Within optB88-vdW on rev-vdW-DF2 geometries, an ordered monolayer of the phosphonic acid C6H6F9O3P (R-PO(OH)2 → RPO3H* + H*, R = 1H,1H,2H,2H-perfluorohexyl, H* on a surface anion) on ZrO2(-111) (monoclinic, clean surface) (coverage 3.38 molecules nm⁻², 3 per surface cell) (remark: not checked against measurements) is found to have a reaction energy per molecule (from the uncoated surface and the gas, negative if favourable) of -3.82 eV.

Within optB88-vdW on rev-vdW-DF2 geometries, an ordered monolayer of the phosphonic acid C6H7O3P (R-PO(OH)2 → RPO3H* + ½ H2, R = phenyl) on bare (111)-oriented platinum surface (coverage 5 molecules nm⁻², 2 per surface cell) (remark: not checked against measurements; includes a rearrangement of the surface) is found to have a reaction energy per molecule (from the uncoated surface and the gas, negative if favourable) of -1.43 eV.

Within r2SCAN+rVV10 on rev-vdW-DF2 geometries, an ordered monolayer of the carboxylic acid C19H38O2 (R-COOH → RCOO* + H*, R = octadecyl, H* on a surface anion) on bare rutile GeO2(110) (coverage 2.8 molecules nm⁻², 1 per surface cell) (remark: not checked against measurements; sensitive to the slab's thickness) is found to have a reaction energy per molecule (from the uncoated surface and the gas, negative if favourable) of -3.82 eV.

Within rev-vdW-DF2, an ordered monolayer of the amine C8H19N (R-NH2 → RNH2*, R = octyl) on bare Pd(111) (3.81 molecules per nm², 1 per cell) (remark: not checked against measurements; r2SCAN+rVV10's magnetism here may be an artefact) is found to have a reaction energy per molecule (from the uncoated surface and the gas, negative if favourable) of -1.59 eV, a reaction energy per area (from the uncoated surface and the gas, negative if favourable) of -6.1 eV/nm² and a work function of the uncoated surface of 5.60 eV.

An ordered monolayer of the sulfonic acid C18H38O3S (R-SO3H → RSO3* + ½ H2, R = octadecyl) on bare (111)-oriented rhodium surface (coverage 4.02 molecules nm⁻², 1 per surface cell) was studied in r2SCAN+rVV10 on rev-vdW-DF2 geometries (remark: not checked against measurements), where its reaction energy per molecule (from the uncoated surface and the gas, negative if favourable) equals -2.97 eV and its work function of the uncoated surface equals 5.24 eV.

Within rev-vdW-DF2, an ordered monolayer of the phosphonic acid C11H25O4P (R-PO(OH)2 → RPO3H* + H*, R = 11-hydroxyundecyl, H* on a surface anion) on clean AlN(10-10) surface (coverage 4.32 molecules nm⁻², 2 per surface cell) (remark: not checked against measurements; protons moved, so the layer isn't quite the equation's product; the molecules pull a cation off the surface, and may etch it) is found to have a reaction energy per molecule (from the uncoated surface and the gas, negative if favourable) of -6.46 eV and a reaction energy per area (from the uncoated surface and the gas, negative if favourable) of -27.9 eV/nm².

Within BEEF-vdW on rev-vdW-DF2 geometries, an ordered monolayer of the phosphonic acid C10H6F17O3P (R-PO(OH)2 → RPO3* + H2, R = 1H,1H,2H,2H-perfluorodecyl) on clean NiAl(110) surface (coverage 3.46 molecules nm⁻², 2 per surface cell) (remark: not checked against measurements) is found to have a reaction energy per molecule (from the uncoated surface and the gas, negative if favourable) of -2.74 eV and a work function of the uncoated surface of 4.91 eV.

Within optB88-vdW on rev-vdW-DF2 geometries, an ordered monolayer of the thiol C7H8S (R-SH → RS* + ½ H2, R = benzyl) on bare Ag(111) (3.47 molecules per nm², 1 per cell) (remark: not checked against measurements; without the metal adatoms that real thiolates bind) is found to have a reaction energy per molecule (from the uncoated surface and the gas, negative if favourable) of -1.16 eV.

An ordered monolayer of the phosphonic acid C18H39O3P (R-PO(OH)2 → RPO3H* + H*, R = octadecyl, H* on a surface anion) on pristine (0001) surface of hexagonal La2O3 (coverage 4.99 molecules nm⁻², 2 per surface cell) was studied in r2SCAN+rVV10 on rev-vdW-DF2 geometries (remark: not checked against measurements; protons moved, so the layer isn't quite the equation's product; includes a rearrangement of the surface), where its reaction energy per molecule (from the uncoated surface and the gas, negative if favourable) equals -4.02 eV.

An ordered monolayer of the phosphonic acid C11H25O3P (R-PO(OH)2 → RPO3H* + H*, R = undecyl, H* on a surface anion) on clean GaN(10-10) surface (coverage 4.06 molecules nm⁻², 2 per surface cell) was studied in r2SCAN+rVV10 on rev-vdW-DF2 geometries (remark: not checked against measurements; protons moved, so the layer isn't quite the equation's product), where its reaction energy per molecule (from the uncoated surface and the gas, negative if favourable) equals -5.45 eV.

An ordered monolayer of the alkyne C14H26 (R-C≡CH → RCC* + ½ H2, R = dodecyl) on bare (111)-oriented aluminum surface (coverage 4.15 molecules nm⁻², 2 per surface cell) was studied in rev-vdW-DF2 (remark: not checked against measurements; a thicker slab binds a little more weakly), where its reaction energy per molecule (from the uncoated surface and the gas, negative if favourable) equals -1.46 eV and its reaction energy per area (from the uncoated surface and the gas, negative if favourable) equals -6.1 eV/nm².

An ordered monolayer of the alkyne C8H6 (Si-H* + R-C≡CH → Si-CH=CHR*, R = phenyl) on H-terminated Si(110) (one H per surface Si atom) (coverage 3.19 molecules nm⁻², 2 per surface cell) was studied in optB88-vdW on rev-vdW-DF2 geometries (remark: not checked against measurements), where its reaction energy per molecule (from the uncoated surface and the gas, negative if favourable) equals -2.49 eV.